Formula  System  Method  Remark  Result
monolayer phosphorene on 1T-TaS2  -  r²SCAN+rVV10  -  rigid work of separation 0.307 J m⁻²; vertical separation dz at the interface 3.324 Å; work function Φ of the contact 5.194 eV; vacuum level (VL) shift due to the added sheet -0.083 eV
a-HfSiO4/Ir3Ta interface  -  r²SCAN with HSE06 band edges  a learned potential made the glass; doubtful  p-type Schottky barrier height 4.03 eV
N-terminated Ti3AlN(111) (antiperovskite type) with a niobium(110) overlayer  -  r²SCAN+rVV10  -  ideal work of separation 4.29 J m⁻²; W_adh (upper limit 2 × metal surface energy) 4.29 J m⁻²; contact angle 43 degrees; film–substrate separation 1.33 Å
magnesium(0001)/1L tin disulfide junction  -  r²SCAN+rVV10 with HSE06 band edges  the sheet didn't stay whole; this method failed a lab check: a barrier's change between two contacts, against spectra  n-type Schottky barrier height -0.516 eV; p-type Schottky barrier height 2.98 eV
cubic NiMnSb(110)/cubic copper niobium selenide (110) stack  -  r²SCAN+rVV10  -  shortest distance across the interface 2.32 Å; interfacial dipole -1.17 eV
orthorhombic antimony selenide (100) on an orthorhombic cobalt sulfarsenide (010) substrate  -  r²SCAN+rVV10 with HSE06 band edges  -  valence-band edge of Sb2Se3 above that of CoAsS 0.15 eV; conduction-band edge of Sb2Se3 above that of CoAsS -0.29 eV
P in place of Si at the interface of Mo(110) on 4H-SiC(0001)  1.22×10¹⁴ per cm²  HSE06 hybrid DFT  the reference site may not be converged; a lone dopant may differ; an idealized interface; the same calculation in r2SCAN failed its lab check on Si and Ge  dopant segregation energy, 4H-SiC bulk to interface -1.93 eV
C2/c Pd5B2(100) on R-3c Fe2O3(01-12)  -  r²SCAN+rVV10 with HSE06 band edges  this method failed a lab check: a barrier's change between two metals on one substrate  n-type Schottky barrier height 1.10 eV; p-type Schottky barrier height 2.34 eV
orthorhombic platinum silicide (011)/hexagonal scandium diboride (11-20) stack  -  r²SCAN+rVV10  -  ideal work of separation 3.99 J m⁻²; shortest distance across the interface 2.21 Å; contact potential 1.24 eV
substitutional La impurity (Ge or Si site) at the SiO2/Si0.5Ge0.5(001) interface  impurity sheet density 1.62×10¹⁴ cm⁻²  r2SCAN meta-GGA  energies inside the insulator are largely the cost of charging the slab; a lone dopant may differ; an idealized interface; this method failed its lab check  energy for Si-site substitution in the Si0.5Ge0.5 interior with respect to the main interfacial site 2.73 eV; relative energy (Si-site substitution in the 6th Si0.5Ge0.5 atomic layer vs. main interfacial site) 2.75 eV; energy of the impurity replacing Si in the third atomic layer of Si0.5Ge0.5 with respect to the main interface site 2.78 eV; site energy when replacing germanium in the second atomic layer of Si0.5Ge0.5, with the main interface site taken as zero 3.20 eV; site energy when replacing silicon in the second atomic layer of Si0.5Ge0.5, with the main interface site taken as zero 3.06 eV; relative energy E_rel at the silicon site in the 1st atomic plane of Si0.5Ge0.5 (main interface site taken as zero) 0.00 eV
tetragonal copper indium sulfide (110) on a tetragonal AlInP2(112) [zincblende (110)] substrate, coincidence cell 2  -  r²SCAN+rVV10  not checked against measurements  valence-band edge of CuInS2 above that of AlInP2 0.48 eV; conduction-band edge of CuInS2 above that of AlInP2 -0.97 eV
Y substituting for Ti at the TiSi(111)/Si(001) interface  impurity sheet density 1.12×10¹⁴ cm⁻²  r2SCAN meta-GGA  an idealized interface; this method failed its lab check  E_seg (relative to bulk TiSi) -1.52 eV; ΔΦBn (doped − undoped) 0.01 eV